AuAg₂Ge₂Si₃P₆ (I4̄2m, no. 121) (temperature: 900, bands: hse06, doping: 19) was studied in Boltzmann transport with scattering in proportion to the density of states (r2SCAN's bands fitted to HSE06's, with spin-orbit coupling), where its Seebeck coefficient at 900 K and an electron concentration of 10¹⁹ cm⁻³ (scattering rate proportional to the DOS) equals -297 uV/K and its S (p = 10¹⁹ cm⁻³, T = 900 K, 1/τ ∝ DOS) equals 325 uV/K.
Within Boltzmann equation in r2SCAN, with Gd's mass set to 91.2, RuNi₂Zr₂GdSb₃ (P3m1, no. 156) (temperature: 300, mass of: Gd, mass: 91.2) (remark: without scattering by spins) is found to have a r2SCAN Boltzmann-transport lattice thermal conductivity κ_lat at 300 K, averaged over x, y and z, with the mass of one element artificially changed of 7.34 W/mK, a phonon thermal conductivity κph in the highest-κ direction at 300 K, from the Boltzmann equation with r2SCAN and a modified mass for one element of 7.73 W/mK, a minimum over directions of the lattice thermal conductivity κl at 300 K from r2SCAN Boltzmann transport with mass substitution on one element of 6.55 W/mK, a κ_lat anisotropy ratio (max/min) at 300 K from the r2SCAN phonon BTE with mass substitution on a single element of 1.18, a κ_lat (avg., isotopically pure, 300 K, r2SCAN-BTE, mass of one element modified) of 7.54 W/mK and an a-axis lattice thermal conductivity κ_lat at 300 K with mass substitution on one element (r2SCAN, phonon BTE) of 7.73 W/mK.
Within r²SCAN, zirconium germanate (ZrGeO₄) (I4₁/amd, no. 141) is found to have a r²SCAN fraction of the positive part of CTE(300 K) compensated by modes with γi < 0 of 26 % and a mean linear thermal expansion coefficient at 300 K within the full quasi-harmonic approximation (r2SCAN) of 2.7 ×10⁻⁶ K⁻¹.
Tc6GeSi (P4/mmm) was studied in PBEsol, where its formation energy from the elements equals -0.2 eV atom⁻¹.
Within r2SCAN+rVV10, MgKHF₂ (P6₃/mmc, no. 194) is found to have a bulk modulus B of 59 GPa.
Within HSE06, SnNaP (P6₃mc, no. 186) is found to have a theoretical smallest direct gap of 1.79 eV.
Within r²SCAN, the Ti₂Sc₂O₇ (111) surface (C2/m, no. 12) is found to have a VBM depth below vacuum of 6.9 eV.
Within Boltzmann equation in r2SCAN, CoZn₃S₄ (I4̄2m, no. 121) (temperature: 300) (remark: without scattering by spins) is found to have an average lattice thermal conductivity at 300 K (r2SCAN) of 36.5 W/mK, a r2SCAN BTE phonon thermal conductivity κph in the direction of poorest heat conduction at 300 K of 36.11 W/mK and a κL,max/κL,min at 300 K (r2SCAN, BTE) of 1.02.